Relaxed structures from a DFT study of S on Ti's site at the top of the slip by 1/3[-12-10] on (10-10) in Ti (P63/mmc)

They can include metastable forms and reference structures, such as a clean host or a free molecule. Learned potentials proposed many of the starting structures, and made any amorphous part.

A guest at one site (STi143, net moment 1.5 μB), relaxed in r2SCAN with the slip held:
144
Lattice="5.8718 -9.2776 0 5.8718 9.2776 0 0.4404 0 23.0666" pbc="T T T"
Ti 5.871 -5.793 0.773
Ti 2.936 -1.155 0.778
Ti 5.874 -1.161 0.784
Ti 8.806 -1.162 0.783
Ti 2.936 3.474 0.778
Ti 5.874 3.48 0.784
Ti 8.806 3.481 0.783
Ti 5.871 8.112 0.773
Ti 1.459 1.16 1.642
Ti 4.412 1.16 1.644
Ti 10.274 1.16 1.638
Ti 4.404 -3.474 1.651
Ti 7.34 -3.474 1.652
Ti 7.343 1.16 1.663
Ti 4.404 5.794 1.651
Ti 7.34 5.794 1.652
Ti 4.407 -5.803 3.308
Ti 7.343 -5.79 3.317
Ti 1.471 -1.168 3.317
Ti 4.401 -1.162 3.322
Ti 7.336 -1.165 3.342
Ti 10.279 -1.155 3.308
Ti 4.401 3.482 3.322
Ti 7.336 3.484 3.342
Ti 5.858 -8.118 4.194
Ti 2.948 -3.495 4.211
Ti 5.86 -3.465 4.222
Ti 8.82 -3.463 4.211
Ti 2.943 1.16 4.168
Ti 5.879 1.16 4.222
Ti 8.807 1.16 4.22
Ti 5.86 5.785 4.222
Ti 5.865 -5.769 5.838
Ti 2.912 -1.194 5.789
Ti 2.912 3.513 5.789
Ti 5.865 8.088 5.838
Ti 5.873 -1.151 5.892
Ti 8.838 -1.156 5.872
Ti 5.873 3.47 5.892
Ti 8.838 3.475 5.872
Ti 1.453 1.16 6.657
Ti 4.388 1.16 6.721
Ti 7.341 -3.467 6.771
Ti 7.333 1.16 6.813
Ti 10.311 1.16 6.783
Ti 7.341 5.787 6.771
Ti 4.404 -3.39 6.859
Ti 4.404 5.709 6.859
Ti 4.452 -5.771 8.327
Ti 7.329 -5.753 8.31
Ti 1.457 -1.205 8.31
Ti 10.324 -1.188 8.327
Ti 7.365 -1.148 8.359
Ti 7.365 3.468 8.359
Ti 4.341 -0.969 8.525
Ti 4.341 3.289 8.525
S 2.533 1.16 8.816
Ti 5.912 -8.118 9.45
Ti 8.815 -3.543 9.377
Ti 2.943 -3.415 9.377
Ti 5.878 -3.407 9.391
Ti 5.878 5.727 9.391
Ti 8.917 1.16 9.451
Ti 6.097 1.16 9.589
Ti 4.811 -5.838 10.975
Ti 7.721 -5.736 11.042
Ti 1.85 -1.222 11.042
Ti 7.771 -1.153 11.011
Ti 10.683 -1.12 10.975
Ti 7.771 3.472 11.011
Ti 4.945 -1.207 11.137
Ti 3.4 1.16 11.054
Ti 4.945 3.526 11.137
Ti 6.287 -8.118 12.135
Ti 6.329 -3.495 12.072
Ti 9.259 -3.51 12.086
Ti 3.387 -3.448 12.086
Ti 9.229 1.16 12.108
Ti 6.329 5.815 12.072
Ti 6.278 1.16 12.163
Ti 3.362 -0.969 13.469
Ti 3.362 3.288 13.469
Ti 6.27 -5.773 13.644
Ti 9.255 -1.195 13.627
Ti 9.255 3.514 13.627
Ti 6.27 8.092 13.644
Ti 6.362 -1.195 13.679
Ti 6.362 3.515 13.679
Ti 4.809 -3.416 14.545
Ti 1.845 1.16 14.5
Ti 4.889 1.16 14.52
Ti 4.809 5.736 14.545
Ti 7.826 -3.532 14.558
Ti 7.793 1.16 14.578
Ti 10.699 1.16 14.577
Ti 7.826 5.852 14.558
Ti 4.838 -5.788 16.189
Ti 7.796 -5.815 16.175
Ti 7.792 -1.166 16.2
Ti 10.709 -1.17 16.189
Ti 1.924 -1.143 16.175
Ti 4.823 -1.148 16.185
Ti 4.823 3.468 16.185
Ti 7.792 3.485 16.2
Ti 6.316 -3.477 17.046
Ti 3.374 1.16 17.043
Ti 6.316 5.796 17.046
Ti 6.311 -8.118 17.083
Ti 3.375 -3.481 17.102
Ti 9.247 -3.477 17.102
Ti 6.307 1.16 17.083
Ti 9.252 1.16 17.098
Ti 6.31 -5.79 18.742
Ti 6.313 -1.168 18.745
Ti 3.374 -1.142 18.746
Ti 3.374 3.462 18.746
Ti 6.313 3.487 18.745
Ti 6.31 8.11 18.742
Ti 9.251 -1.16 18.763
Ti 9.251 3.479 18.763
Ti 4.841 -3.474 19.619
Ti 7.784 -3.482 19.62
Ti 1.898 1.16 19.616
Ti 4.854 1.16 19.617
Ti 7.773 1.16 19.62
Ti 10.722 1.16 19.623
Ti 4.841 5.793 19.619
Ti 7.784 5.801 19.62
Ti 4.848 -5.797 21.302
Ti 7.78 -5.798 21.297
Ti 1.908 -1.16 21.297
Ti 4.844 -1.158 21.3
Ti 7.778 -1.16 21.302
Ti 10.719 -1.161 21.302
Ti 4.844 3.477 21.3
Ti 7.778 3.48 21.302
Ti 6.315 -8.118 22.164
Ti 3.376 -3.481 22.167
Ti 6.313 -3.476 22.161
Ti 9.248 -3.478 22.167
Ti 3.375 1.16 22.152
Ti 6.313 1.16 22.17
Ti 9.245 1.16 22.163
Ti 6.313 5.795 22.161

A guest at one site (STi143, net moment 1.6 μB), relaxed in r2SCAN with the slip held:
144
Lattice="5.8718 -9.2776 0 5.8718 9.2776 0 0.4404 0 23.0666" pbc="T T T"
Ti 2.94 -1.163 0.745
Ti 2.94 3.482 0.745
Ti 5.868 -5.797 0.75
Ti 5.873 -1.161 0.779
Ti 8.806 -1.159 0.781
Ti 5.873 3.481 0.779
Ti 8.806 3.478 0.781
Ti 5.868 8.116 0.75
Ti 4.404 -3.483 1.643
Ti 1.469 1.16 1.577
Ti 7.336 1.16 1.644
Ti 4.404 5.802 1.643
Ti 7.342 -3.448 1.652
Ti 4.413 1.16 1.651
Ti 10.263 1.16 1.655
Ti 7.342 5.767 1.652
Ti 7.342 -5.753 3.213
Ti 1.47 -1.205 3.213
Ti 4.422 -5.781 3.323
Ti 4.384 -1.183 3.312
Ti 10.294 -1.177 3.323
Ti 7.339 -1.097 3.347
Ti 7.339 3.416 3.347
Ti 4.384 3.502 3.312
Ti 5.918 -8.118 4.103
Ti 2.885 1.16 4.107
Ti 2.915 -3.521 4.232
Ti 5.903 -3.453 4.225
Ti 8.786 -3.437 4.232
Ti 5.903 5.773 4.225
Ti 5.784 1.16 4.259
Ti 8.881 1.16 4.261
Ti 5.873 -5.789 5.76
Ti 2.947 -1.189 5.757
Ti 2.947 3.508 5.757
Ti 5.873 8.109 5.76
Ti 5.863 -1.139 5.912
Ti 8.804 -1.118 5.949
Ti 8.804 3.437 5.949
Ti 5.863 3.459 5.912
S 1.468 1.16 6.271
Ti 4.415 -3.498 6.742
Ti 4.415 5.817 6.742
Ti 7.296 1.16 6.802
Ti 7.346 -3.694 6.923
Ti 4.131 1.16 6.938
Ti 10.558 1.16 6.938
Ti 7.346 6.013 6.923
Ti 7.344 -6.42 8.118
Ti 1.472 -0.538 8.118
Ti 4.306 -1.2 8.335
Ti 7.313 -1.24 8.342
Ti 4.306 3.52 8.335
Ti 7.313 3.559 8.342
Ti 4.524 -5.8 8.379
Ti 10.396 -1.158 8.379
Ti 5.858 1.16 9.333
Ti 8.751 1.16 9.254
Ti 2.972 -3.547 9.356
Ti 5.871 -3.49 9.436
Ti 8.844 -3.412 9.356
Ti 5.871 5.81 9.436
Ti 3.043 1.16 9.627
Ti 5.765 -8.118 9.679
Ti 7.733 -5.741 10.877
Ti 1.861 -1.217 10.877
Ti 4.862 -1.175 11.023
Ti 7.791 -1.143 11.004
Ti 4.862 3.495 11.023
Ti 7.791 3.462 11.004
Ti 4.863 -5.766 11.105
Ti 10.735 -1.192 11.105
Ti 9.225 -3.511 12.018
Ti 3.354 -3.447 12.018
Ti 6.303 1.16 12.018
Ti 9.296 1.16 11.982
Ti 6.32 -3.469 12.075
Ti 3.338 1.16 12.135
Ti 6.32 5.788 12.075
Ti 6.342 -8.118 12.157
Ti 6.347 -5.786 13.647
Ti 3.352 -1.179 13.629
Ti 9.248 -1.154 13.611
Ti 6.302 -1.148 13.623
Ti 3.352 3.499 13.629
Ti 6.302 3.467 13.623
Ti 9.248 3.474 13.611
Ti 6.347 8.105 13.647
Ti 4.839 -3.485 14.537
Ti 4.835 1.16 14.544
Ti 7.788 1.16 14.516
Ti 4.839 5.805 14.537
Ti 7.778 -3.459 14.562
Ti 1.916 1.16 14.598
Ti 10.723 1.16 14.553
Ti 7.778 5.779 14.562
Ti 4.844 -5.795 16.187
Ti 7.783 -5.79 16.203
Ti 1.911 -1.168 16.203
Ti 4.84 -1.163 16.18
Ti 10.715 -1.163 16.187
Ti 7.782 -1.148 16.186
Ti 4.84 3.482 16.18
Ti 7.782 3.468 16.186
Ti 6.307 -8.118 17.085
Ti 3.375 -3.482 17.075
Ti 6.312 -3.475 17.072
Ti 9.247 -3.476 17.075
Ti 3.385 1.16 17.091
Ti 6.31 1.16 17.063
Ti 9.25 1.16 17.07
Ti 6.312 5.795 17.072
Ti 6.31 -5.796 18.749
Ti 6.312 -1.158 18.743
Ti 9.247 -1.158 18.746
Ti 6.312 3.477 18.743
Ti 9.247 3.478 18.746
Ti 6.31 8.115 18.749
Ti 3.38 -1.163 18.75
Ti 3.38 3.483 18.75
Ti 4.845 -3.481 19.611
Ti 7.779 -3.475 19.618
Ti 1.909 1.16 19.608
Ti 4.85 1.16 19.617
Ti 7.78 1.16 19.611
Ti 10.711 1.16 19.618
Ti 4.845 5.8 19.611
Ti 7.779 5.794 19.618
Ti 4.841 -5.794 21.293
Ti 7.78 -5.799 21.292
Ti 1.908 -1.159 21.292
Ti 4.848 -1.166 21.291
Ti 7.78 -1.152 21.299
Ti 10.713 -1.165 21.293
Ti 4.848 3.485 21.291
Ti 7.78 3.472 21.299
Ti 6.301 -8.118 22.142
Ti 3.387 1.16 22.141
Ti 3.373 -3.488 22.159
Ti 6.316 -3.472 22.16
Ti 9.245 -3.47 22.159
Ti 6.307 1.16 22.167
Ti 9.253 1.16 22.167
Ti 6.316 5.792 22.16

A guest at one site (STi143), relaxed in r2SCAN with the slip held:
144
Lattice="5.8718 -9.2776 0 5.8718 9.2776 0 0.4404 0 23.0666" pbc="T T T"
Ti 6.147 -5.799 0.653
Ti 8.808 -1.261 0.72
Ti 2.936 -1.059 0.72
Ti 5.596 3.479 0.652
Ti 8.809 3.479 0.73
Ti 5.873 -1.159 0.8
Ti 5.873 8.117 0.8
S 2.935 3.479 1.181
Ti 4.426 -3.524 1.587
Ti 7.318 1.205 1.587
Ti 10.298 1.205 1.587
Ti 7.318 5.753 1.587
Ti 7.355 -3.45 1.721
Ti 1.483 1.131 1.721
Ti 4.388 1.13 1.721
Ti 4.388 5.828 1.721
Ti 4.459 -5.799 3.279
Ti 1.484 -1.185 3.301
Ti 4.388 -1.185 3.301
Ti 7.356 -1.135 3.301
Ti 10.26 -1.134 3.301
Ti 7.285 3.479 3.28
Ti 7.398 -5.799 3.355
Ti 4.346 3.479 3.354
Ti 5.895 -8.125 4.204
Ti 2.936 -3.517 4.175
Ti 5.895 -3.472 4.204
Ti 5.848 1.15 4.202
Ti 8.808 1.198 4.175
Ti 5.848 5.808 4.202
Ti 8.808 -3.444 4.31
Ti 2.937 1.124 4.31
Ti 5.882 -5.799 5.834
Ti 2.936 -1.189 5.843
Ti 5.872 -1.162 5.838
Ti 8.808 -1.13 5.843
Ti 5.861 3.479 5.827
Ti 8.809 3.479 5.814
Ti 5.872 8.12 5.838
Ti 2.937 3.479 5.897
Ti 4.402 -3.486 6.757
Ti 7.336 -3.473 6.803
Ti 1.465 1.153 6.803
Ti 4.41 1.15 6.805
Ti 7.338 1.165 6.754
Ti 10.274 1.167 6.757
Ti 4.41 5.808 6.805
Ti 7.338 5.793 6.754
Ti 4.4 -5.799 8.327
Ti 1.466 -1.173 8.334
Ti 4.404 -1.172 8.341
Ti 7.338 -1.147 8.334
Ti 10.276 -1.147 8.341
Ti 7.341 3.479 8.311
Ti 7.328 -5.799 8.359
Ti 4.42 3.479 8.353
Ti 5.864 -8.121 9.379
Ti 2.931 -3.48 9.362
Ti 5.864 -3.476 9.379
Ti 8.809 -3.48 9.382
Ti 2.937 1.161 9.382
Ti 5.882 1.157 9.393
Ti 8.803 1.161 9.362
Ti 5.882 5.801 9.393
Ti 4.848 -5.799 10.995
Ti 7.789 -5.799 11.014
Ti 1.907 -1.165 10.994
Ti 4.846 -1.162 11.005
Ti 7.779 -1.154 10.994
Ti 10.718 -1.158 11.005
Ti 4.843 3.479 11.008
Ti 7.767 3.479 10.972
Ti 6.312 -8.121 12.036
Ti 3.373 -3.484 12.03
Ti 6.312 -3.476 12.036
Ti 9.25 -3.475 12.037
Ti 3.378 1.156 12.037
Ti 6.314 1.155 12.047
Ti 9.245 1.165 12.03
Ti 6.314 5.803 12.047
Ti 6.311 -5.799 13.595
Ti 3.375 -1.167 13.599
Ti 6.313 -1.162 13.613
Ti 9.247 -1.152 13.599
Ti 3.379 3.479 13.603
Ti 6.315 3.479 13.594
Ti 9.244 3.479 13.595
Ti 6.313 8.121 13.613
Ti 4.844 -3.482 14.534
Ti 7.783 -3.474 14.527
Ti 1.911 1.155 14.527
Ti 4.842 1.152 14.53
Ti 7.779 1.16 14.538
Ti 10.716 1.162 14.534
Ti 4.842 5.806 14.53
Ti 7.779 5.799 14.538
Ti 7.768 -5.799 16.139
Ti 4.857 3.479 16.139
Ti 4.843 -5.799 16.163
Ti 1.915 -1.155 16.169
Ti 4.837 -1.157 16.168
Ti 7.787 -1.165 16.169
Ti 10.709 -1.162 16.168
Ti 7.78 3.479 16.164
Ti 6.305 -8.134 17.06
Ti 3.376 -3.492 17.066
Ti 6.305 -3.463 17.06
Ti 9.249 -3.479 17.055
Ti 6.319 1.143 17.062
Ti 3.377 1.16 17.055
Ti 9.248 1.173 17.066
Ti 6.319 5.815 17.062
Ti 6.328 -5.799 18.662
Ti 3.377 -1.217 18.718
Ti 9.248 -1.102 18.718
Ti 3.377 3.479 18.681
Ti 6.297 3.479 18.663
Ti 9.247 3.479 18.749
Ti 6.312 -1.16 18.762
Ti 6.312 8.118 18.762
Ti 4.877 -3.507 19.636
Ti 7.821 -3.45 19.579
Ti 1.949 1.13 19.579
Ti 4.804 1.13 19.579
Ti 7.747 1.187 19.636
Ti 10.749 1.187 19.636
Ti 4.804 5.828 19.579
Ti 7.747 5.772 19.636
Ti 7.665 -5.799 21.06
Ti 4.96 3.479 21.061
Ti 7.814 -1.202 21.291
Ti 10.682 -1.202 21.291
Ti 1.942 -1.118 21.291
Ti 4.811 -1.117 21.291
Ti 4.831 -5.799 21.36
Ti 7.793 3.479 21.36
Ti 3.376 -3.408 22.135
Ti 9.248 1.089 22.135
Ti 6.342 -8.137 22.16
Ti 6.342 -3.46 22.16
Ti 6.283 1.141 22.16
Ti 6.283 5.818 22.16
Ti 9.248 -3.964 22.382
Ti 3.376 1.645 22.382

A guest at one site (STi143, net moment 1.7 μB), relaxed in r2SCAN with the slip held:
144
Lattice="5.8718 -9.2776 0 5.8718 9.2776 0 0.4404 0 23.0666" pbc="T T T"
Ti 5.868 -5.797 0.76
Ti 2.94 -1.163 0.754
Ti 5.873 -1.161 0.788
Ti 8.806 -1.158 0.79
Ti 2.94 3.482 0.754
Ti 5.873 3.48 0.788
Ti 8.806 3.478 0.79
Ti 5.868 8.116 0.76
Ti 1.469 1.16 1.586
Ti 4.404 -3.483 1.653
Ti 7.343 -3.449 1.66
Ti 4.412 1.16 1.66
Ti 7.336 1.16 1.655
Ti 10.263 1.16 1.663
Ti 4.404 5.802 1.653
Ti 7.343 5.768 1.66
Ti 7.342 -5.754 3.223
Ti 1.471 -1.204 3.223
Ti 4.421 -5.782 3.332
Ti 4.385 -1.182 3.32
Ti 10.293 -1.176 3.332
Ti 4.385 3.502 3.32
Ti 7.339 -1.099 3.356
Ti 7.339 3.418 3.356
Ti 5.918 -8.118 4.113
Ti 2.885 1.16 4.118
Ti 2.916 -3.52 4.242
Ti 5.902 -3.455 4.234
Ti 8.788 -3.438 4.242
Ti 5.902 5.774 4.234
Ti 5.785 1.16 4.266
Ti 8.879 1.16 4.27
Ti 5.874 -5.791 5.771
Ti 2.948 -1.188 5.768
Ti 2.948 3.508 5.768
Ti 5.874 8.11 5.771
Ti 5.862 -1.14 5.919
Ti 5.862 3.46 5.919
Ti 8.804 -1.118 5.957
Ti 8.804 3.437 5.957
S 1.469 1.16 6.282
Ti 4.416 -3.499 6.753
Ti 7.294 1.16 6.81
Ti 4.416 5.819 6.753
Ti 7.346 -3.692 6.928
Ti 4.135 1.16 6.948
Ti 10.557 1.16 6.944
Ti 7.346 6.012 6.928
Ti 7.344 -6.418 8.129
Ti 1.472 -0.54 8.129
Ti 4.309 -1.199 8.345
Ti 7.312 -1.24 8.346
Ti 4.309 3.519 8.345
Ti 7.312 3.56 8.346
Ti 4.522 -5.801 8.391
Ti 10.394 -1.157 8.391
Ti 5.862 1.16 9.349
Ti 8.751 1.16 9.258
Ti 2.969 -3.544 9.359
Ti 5.871 -3.49 9.447
Ti 8.841 -3.414 9.359
Ti 5.871 5.809 9.447
Ti 3.045 1.16 9.637
Ti 5.762 -8.118 9.687
Ti 7.734 -5.743 10.89
Ti 1.862 -1.215 10.89
Ti 4.862 -1.175 11.036
Ti 7.788 -1.142 11.006
Ti 4.862 3.494 11.036
Ti 7.788 3.461 11.006
Ti 4.865 -5.769 11.12
Ti 10.737 -1.19 11.12
Ti 9.226 -3.509 12.024
Ti 3.354 -3.449 12.024
Ti 6.302 1.16 12.032
Ti 9.292 1.16 11.989
Ti 6.322 -3.469 12.086
Ti 3.338 1.16 12.144
Ti 6.322 5.788 12.086
Ti 6.342 -8.118 12.166
Ti 3.353 -1.18 13.637
Ti 9.246 -1.154 13.618
Ti 6.303 -1.148 13.633
Ti 3.353 3.499 13.637
Ti 6.303 3.467 13.633
Ti 9.246 3.474 13.618
Ti 6.348 -5.786 13.658
Ti 6.348 8.106 13.658
Ti 4.839 -3.486 14.545
Ti 7.788 1.16 14.526
Ti 4.839 5.805 14.545
Ti 7.779 -3.459 14.571
Ti 1.917 1.16 14.608
Ti 4.835 1.16 14.554
Ti 10.721 1.16 14.559
Ti 7.779 5.779 14.571
Ti 4.842 -5.796 16.195
Ti 7.784 -5.79 16.212
Ti 1.912 -1.168 16.212
Ti 4.84 -1.163 16.189
Ti 10.714 -1.163 16.195
Ti 7.782 -1.149 16.195
Ti 4.84 3.482 16.189
Ti 7.782 3.468 16.195
Ti 6.307 -8.118 17.092
Ti 3.375 -3.482 17.085
Ti 6.311 -3.476 17.08
Ti 9.247 -3.476 17.085
Ti 3.384 1.16 17.101
Ti 6.31 1.16 17.073
Ti 9.25 1.16 17.079
Ti 6.311 5.795 17.08
Ti 6.31 -5.796 18.758
Ti 3.38 -1.163 18.76
Ti 6.311 -1.158 18.752
Ti 9.247 -1.158 18.755
Ti 3.38 3.483 18.76
Ti 6.311 3.478 18.752
Ti 9.247 3.478 18.755
Ti 6.31 8.115 18.758
Ti 4.845 -3.481 19.621
Ti 7.779 -3.475 19.627
Ti 1.909 1.16 19.617
Ti 4.851 1.16 19.626
Ti 7.779 1.16 19.62
Ti 10.711 1.16 19.626
Ti 4.845 5.8 19.621
Ti 7.779 5.794 19.627
Ti 4.841 -5.794 21.303
Ti 7.78 -5.799 21.301
Ti 1.908 -1.16 21.301
Ti 4.848 -1.165 21.3
Ti 7.78 -1.153 21.308
Ti 10.713 -1.164 21.303
Ti 4.848 3.485 21.3
Ti 7.78 3.472 21.308
Ti 3.387 1.16 22.15
Ti 6.301 -8.118 22.152
Ti 3.374 -3.488 22.168
Ti 6.315 -3.472 22.169
Ti 9.245 -3.47 22.168
Ti 6.307 1.16 22.177
Ti 9.252 1.16 22.176
Ti 6.315 5.792 22.169

A guest at one site (STi143, net moment 0.9 μB), relaxed in r2SCAN with the slip held:
144
Lattice="5.8718 -9.2776 0 5.8718 9.2776 0 0.4404 0 23.0666" pbc="T T T"
Ti 5.873 -5.799 0.809
Ti 2.933 -1.162 0.789
Ti 5.872 -1.158 0.788
Ti 8.805 -1.157 0.789
Ti 2.937 3.479 0.798
Ti 5.868 3.479 0.8
Ti 8.815 3.479 0.8
Ti 5.872 8.116 0.788
Ti 4.409 -3.481 1.672
Ti 7.34 -3.489 1.668
Ti 1.468 1.17 1.668
Ti 4.396 1.156 1.664
Ti 7.342 1.161 1.656
Ti 10.281 1.161 1.672
Ti 4.396 5.802 1.664
Ti 7.342 5.798 1.656
Ti 4.401 -1.164 3.346
Ti 7.337 -1.173 3.322
Ti 10.273 -1.156 3.346
Ti 1.465 -1.146 3.322
Ti 4.405 3.479 3.342
Ti 7.346 3.479 3.345
Ti 4.401 -5.799 3.366
Ti 7.346 -5.799 3.373
Ti 2.924 -3.471 4.22
Ti 8.81 -3.491 4.248
Ti 2.938 1.172 4.248
Ti 5.88 1.15 4.199
Ti 8.796 1.152 4.22
Ti 5.88 5.808 4.199
Ti 5.874 -8.093 4.256
Ti 5.874 -3.504 4.256
Ti 5.886 -1.183 5.84
Ti 5.868 3.479 5.848
Ti 5.886 8.142 5.84
Ti 8.775 -1.193 5.868
Ti 2.903 -1.127 5.868
Ti 2.944 3.479 5.943
Ti 8.82 3.479 5.895
Ti 5.891 -5.799 5.991
Ti 4.376 -3.451 6.761
Ti 7.311 -3.501 6.828
Ti 4.47 1.133 6.754
Ti 10.248 1.131 6.761
Ti 1.439 1.181 6.828
Ti 7.331 1.153 6.755
Ti 4.47 5.825 6.754
Ti 7.331 5.805 6.755
S 7.568 -5.799 8.238
Ti 7.293 -1.19 8.312
Ti 1.421 -1.129 8.312
Ti 4.313 3.479 8.345
Ti 7.286 3.479 8.327
Ti 4.444 -5.799 8.414
Ti 4.389 -1.181 8.389
Ti 10.261 -1.138 8.389
Ti 2.936 -3.519 9.344
Ti 8.816 -3.415 9.31
Ti 2.944 1.096 9.31
Ti 8.808 1.2 9.344
Ti 5.88 -8.074 9.414
Ti 5.88 -3.523 9.414
Ti 5.855 1.176 9.415
Ti 5.855 5.782 9.415
Ti 7.675 -5.799 10.806
Ti 4.876 -1.162 11.044
Ti 7.787 -1.177 10.966
Ti 10.748 -1.157 11.044
Ti 1.916 -1.143 10.966
Ti 4.899 3.479 11.043
Ti 7.791 3.479 10.979
Ti 4.805 -5.799 11.138
Ti 6.334 -8.092 12.04
Ti 3.363 -3.458 12.024
Ti 6.334 -3.505 12.04
Ti 9.222 -3.522 11.959
Ti 9.235 1.139 12.024
Ti 3.35 1.202 11.959
Ti 6.329 1.16 12.066
Ti 6.329 5.798 12.066
Ti 6.35 -5.799 13.625
Ti 6.324 -1.168 13.617
Ti 9.244 -1.179 13.595
Ti 3.372 -1.141 13.595
Ti 3.347 3.479 13.587
Ti 6.318 3.479 13.64
Ti 9.217 3.479 13.627
Ti 6.324 8.127 13.617
Ti 4.841 -3.489 14.52
Ti 7.788 -3.477 14.546
Ti 1.916 1.157 14.546
Ti 4.84 1.163 14.521
Ti 10.713 1.169 14.52
Ti 4.84 5.795 14.521
Ti 7.78 1.15 14.552
Ti 7.78 5.808 14.552
Ti 4.844 -5.799 16.186
Ti 7.787 -5.799 16.185
Ti 1.912 -1.158 16.19
Ti 4.842 -1.159 16.166
Ti 7.784 -1.161 16.19
Ti 10.714 -1.16 16.166
Ti 4.834 3.479 16.177
Ti 7.78 3.479 16.195
Ti 6.311 -8.119 17.067
Ti 3.38 -3.48 17.076
Ti 6.311 -3.478 17.067
Ti 9.25 -3.476 17.076
Ti 3.378 1.156 17.076
Ti 6.307 1.161 17.07
Ti 9.252 1.16 17.076
Ti 6.307 5.797 17.07
Ti 6.313 -5.799 18.749
Ti 6.309 -1.16 18.745
Ti 6.309 8.118 18.745
Ti 3.379 -1.16 18.75
Ti 9.251 -1.159 18.75
Ti 3.378 3.479 18.75
Ti 6.309 3.479 18.752
Ti 9.248 3.479 18.754
Ti 4.846 -3.481 19.625
Ti 7.779 -3.48 19.624
Ti 1.908 1.16 19.624
Ti 4.844 1.16 19.626
Ti 7.779 1.159 19.621
Ti 10.717 1.162 19.625
Ti 4.844 5.799 19.626
Ti 7.779 5.799 19.621
Ti 4.846 -5.799 21.312
Ti 7.78 -5.799 21.314
Ti 1.907 -1.161 21.305
Ti 4.845 -1.16 21.306
Ti 7.778 -1.159 21.305
Ti 10.717 -1.159 21.306
Ti 4.842 3.479 21.311
Ti 7.781 3.479 21.313
Ti 6.312 -8.115 22.18
Ti 3.379 -3.48 22.173
Ti 6.312 -3.482 22.18
Ti 9.247 -3.479 22.177
Ti 3.375 1.159 22.177
Ti 6.31 1.161 22.173
Ti 9.251 1.16 22.173
Ti 6.31 5.797 22.173
